Calculated properties

MgRhSb (F-43m)
functional: r2SCAN meta-GGA
magnetization M: 0.0 Bohr magnetons per atom

WTa2 (I4/mmm, No. 139)
functional: r2SCAN meta-GGA
magnetization M: 0.0 Bohr magnetons per atom

GaIn2N3 (Cmc21, No. 36)
functional: r2SCAN meta-GGA
magnetization M: 0.0 Bohr magnetons per atom

ScCu3Se3 (R-3, No. 148)
functional: r²SCAN+rVV10
magnetization M: 0.0 Bohr magnetons per atom

β-ZrNBr
functional: optB86b-vdW
magnetization M: 0.0 Bohr magnetons per atom

CaAsP2 (P-1)
functional: r2SCAN meta-GGA
magnetization M: 0.0 Bohr magnetons per atom

Mg2SiO4 (R-3, No. 148)
functional: HSE06 hybrid DFT
magnetization M: 0.0 Bohr magnetons per atom

Ni27GeSi26 (Pm-3m, No. 221)
functional: r2SCAN meta-GGA
magnetization M: 0.0 Bohr magnetons per atom